DFT results

Crystal	Space group	System	Functional	Remark	Result	experimental value
YScAl2O6	P-3m1	ε_biax = +2.4% in the (10-10) plane	r²SCAN	-	calculated smallest direct gap 4.780 eV	-
vanadium dioxide	Pbca	lattice fixed to that of TiO2	PBEsol	-	net magnetization 0.3 μB/atom	-
Hf2SSe2Te	Cm	-2.4% uniaxial strain along [001]	PBE+D3(BJ)	-	longest S–neighbour distance in the first coordination sphere 2.540 Å; mean lateral strain ε_lat 0.438 %	-
cubic cesium hexafluoroaluminate	-	+2% [111] uniaxial strain, lateral dimensions fixed	r²SCAN	-	elastic strain energy 1.026 meV atom⁻¹; uniaxial tensile stress (negative in compression) 0.777 GPa	-
CoAuSn8	C222	-	vdW-DF-cx	-	lowest optical phonon frequency at Γ (imaginary shown as negative) 47.98 cm-1	-
TiSn3S3Se5	Pm	lattice fixed to that of ZrSn3S3Se5	HSE06	doubtful: so small a gap may close between the k-points	calculated band gap 0.0 eV	-
NbW3	P4/mmm	shear strain of +1.5% between the [100] and [001] directions	PBEsol	-	density of states within about 0.2 eV of the Fermi energy 0.380 states/eV per atom; Fermi velocity averaged over the Fermi surface 8.010 10⁵ m/s; elastic strain energy 1.469 meV atom⁻¹; τ_shear 1.922 GPa	-
WTiSe2Te2	P-6m2	-	r²SCAN	-	density of states within about 0.2 eV of the Fermi energy 0.339 states/eV per atom	-
YIn3Al2N6	Cm	lattice fixed to that of YSc3Al2N6	rev-vdW-DF2	-	calculated band gap 1.4 eV	-
B20 nickel monosilicide	P213	ε_biax = +1.2% in the (001) plane	PBEsol	-	crystal density 6.414 g/cc; mean distance to the closest neighbouring atom 2.348 Å; minimum first-shell distance around Ni 2.348 Å; longest Ni–neighbour distance in the first coordination sphere 2.440 Å; (001) out-of-plane strain -1.672 %	unstrained NiSi (Pnma): density = 5.927 g/cm³ (X-ray)
VMoS4	P-6m2	-	PBE+D3(BJ)	-	V/N 17 Å³ per atom	-
CdHgZr2S6	R32	ε_biax = +1.6% in the (0001) plane	PBEsol	doubtful	hole effective mass (harmonic mean over directions) 0.376 m₀	-
Ni5Pd3	I4/mmm	-	MACE-MPA-0 (machine-learned potential)	-	K0 186 GPa	-
Ca2OsO4	Cmce	-	LDA	-	net magnetization 0.0 μB/atom	-
SnCO4	C2/m	-	PBE	doubtful: it includes the strain energy of another functional's geometry	formation energy -0.9 eV atom⁻¹	-
InGaS2	P-6m2	-	PBE+D3	-	lowest optical phonon frequency at Γ (imaginary shown as negative) 44.66 cm-1	-
Cd2ZnSeTe2	P3m1	-	PET-OMAD-S (machine-learned potential)	-	C44 14.39 GPa	-
Ba2LaRuO6	R-3	at 10 GPa	PBE	-	unit cell dimension a 6.003 Å; unit-cell parameter c 14.37 Å; crystal density 6.783 g/cc; mean distance to the closest neighbouring atom 2.136 Å; minimum first-shell distance around O 1.946 Å; longest O–neighbour distance in the first coordination sphere 1.946 Å	-
TmV4GeSi	Pnnm	-	PBE	-	formation energy -0.3 eV atom⁻¹	-
MgCl2	-	sheet, on the lattice of MgBr2	AM05	-	valence band maximum below the vacuum level 8.1 eV	-
MnRuO3	R3c	ε_biax = +2% in the (0001) plane	RPBE	doubtful	net magnetization 0.6 μB/atom	-
TaW6	I4/mmm	ε_biax = +0.75% in the (001) plane	PET-MAD-S 1.6 (machine-learned potential)	-	elastic strain energy 2.239 meV atom⁻¹; average in-plane stress (σxx + σyy)/2 (tensile > 0) 2.918 GPa	-
LiBiCl4	-	sheet	RPBE+D3	-	calculated smallest direct gap 3.248 eV	-
In4GaBSb6	Cm	-	PET-OMAD-S (machine-learned potential)	-	V/N 30 Å³ per atom	-